{"formula": "gaseous Co(OMe)", "case": "name: methoxocobalt", "xc": "ωB97M-V//ωB97X-D3(BJ)", "remark": "not checked against measurements; spin-contaminated", "anion vertical detachment energy [eV]": 1.25}
{"formula": "gaseous RuCl4", "case": "name: ruthenium tetrachloride", "xc": "B2GP-PLYP-D3(BJ)//ωB97X-D3(BJ)", "remark": "not checked against measurements", "anion vertical detachment energy [eV]": 4.65}
{"formula": "gaseous VS2", "case": "name: vanadium disulfide", "xc": "ωB97M-V//ωB97X-D3(BJ)", "remark": "not checked against measurements; spin-contaminated; not a one-electron transition, so may not be a spectrum's first strong band", "anion vertical detachment energy [eV]": 3.11}
{"formula": "gaseous As(NH2)", "case": "name: amidoarsenic", "xc": "ωB97M-V//ωB97X-D3(BJ)", "remark": "not checked against measurements", "anion vertical detachment energy [eV]": 0.75}